DFT results

PET-OMat-S (machine-learned potential) gives monoclinic MnAu8Cu2 (space group C2/m) a G_VRH of 26.83 GPa, a Young's modulus E in the Hill approximation of 75.35 GPa, a Poisson's ratio from the Hill-averaged bulk and shear moduli of 0.405, a polycrystalline longitudinal sound velocity of 3.237 km/s, a transverse sound velocity v_t of the polycrystalline aggregate of 1.296 km/s and a Debye temperature from elastic constants of 171.3 K. PBEsol predicts that tetragonal BaLuCuFeO5 (space group P4mm) (remark: not the ground state) has a magnetic moment per atom of 0.48 Bohr magnetons per atom. HSE06 gives trigonal LaCu2As2 (space group P-3m1) a calculated E_gap of 0.00 eV. sX-LDA gives monoclinic K2PdHg2Cl8 (space group C2/m) ((100) in-plane biaxial strain of +1.5%) a calculated lowest direct bandgap of 3.409 eV. WC predicts that orthorhombic La3FeO6 (space group Cmc2_1) (non-spin-polarized) (remark: doubtful: it includes the strain energy of another functional's geometry) has an E − E_FM (reference started ferromagnetic) of 1860 meV per Fe atom. PET-OMat-S (machine-learned potential) predicts that rhombohedral GaSiP (space group R3m) has a G_VRH of 52.73 GPa, a Young's modulus E in the Hill approximation of 129.7 GPa, an elastic stiffness c11 of 154.8 GPa, an elastic stiffness c12 of 49.10 GPa, an elastic stiffness c13 of 33.62 GPa and an elastic stiffness c33 of 176.9 GPa. HSE06 gives tetragonal Ca2ScPd4Ge3 (space group P-4m2) a density of electronic states g(E) within roughly 0.2 eV on either side of the Fermi level of 0.342 states/eV per atom. SevenNet-0 (machine-learned potential) predicts that orthorhombic Ru2CoNiAl4 (space group Immm) has a formation enthalpy of -0.69 eV per atom. HSE06 predicts that Ru3Pt2NiAl2 (space group P4/mmm) (+1.8% shear strain between [001] and [110]) has a calculated E_gap of 0.00 eV. HSE06 gives orthorhombic Co3NP (space group Cmcm) a formation enthalpy of 0.10 eV per atom. PET-OMat-S+D3(BJ) (machine-learned potential) predicts that tetragonal tungsten bronze K3Li2Nb5O15 (space group P4/mbm) has a volume of 13.1 A^3/atom. PBEsol gives monoclinic Pd6MnNiS8 (space group P2/m) (ε = +1% along [100], all other strain components zero) a magnetic moment per atom of 0.23 Bohr magnetons per atom. PET-OMAD-S (machine-learned potential) predicts that rhombohedral Sc3In2Al2N7 (space group R3m) has a frequency of the lowest Γ-point optical mode (negative values denote imaginary frequencies) of 75.00 cm⁻¹. GW (G0W0@PBEsol) predicts that tetragonal K2MgCl2I2 (space group I4/mmm) (under 1 GPa) has a calculated E_gap of 6.06 eV. HISS predicts that rhombohedral Fe2IrB3 (space group R32) has a calculated E_gap of 0.00 eV. PBEsol predicts that tetragonal Ir2PdSi2 (space group P4/mbm) has a volume of 13.6 A^3/atom. MACE-MPA-0 (machine-learned potential) gives orthorhombic Cu2ScInS4 (space group P222_1) a formation enthalpy of -0.81 eV per atom. PET-OMat-S (machine-learned potential) predicts that Pb3AsClBr2 (space group P4/mmm) has an incompressibility of 33 GPa. LDA gives hexagonal HfTi2C2 (space group P6_3/mmc) a density of electronic states g(E) within roughly 0.2 eV on either side of the Fermi level of 0.423 states/eV per atom. HSE06 predicts that orthorhombic VGa2O4 (space group Imma) has a magnetic moment per atom of 0.43 Bohr magnetons per atom. PET-OMat-S (machine-learned potential) predicts that TiPdHg2 (space group P4/mmm) (remark: not the ground state; without LO-TO splitting) has an ω_max(Γ) of 185 cm⁻¹. r2SCAN gives tetragonal Cd2Hg3Te5 (space group I-4m2) (remark: doubtful: the gap is so narrow that the bands may be crossed or inverted) a calculated lowest direct bandgap of 0.096 eV. HSE06 predicts that SrPb5Te6 (space group C2/m) (+1.5% biaxial strain in the (001) plane) has a longest Sr bond length in the first coordination shell of 3.333 Å and an ε_zz (z normal to the (001) plane) of -1.586 %. HSE06 predicts that monoclinic Fe2MoTe6 (space group C2/m) (remark: doubtful: it includes the strain energy of another functional's geometry) has a formation enthalpy of 0.14 eV per atom.